Calculations on an In atom (bonded to 6 O at 2.09 to 2.52 Å) in a-InGaZnO4 model prepared by cooling at 3 K/ps (quenched sample no. 4, free of defects) with r²SCAN (remark: such values missed their lab check, which had only other elements; a learned potential made the glass) yield a ¹¹⁵In NQCC (C_Q) of -255 MHz and an EFG asymmetry parameter η of 0.53.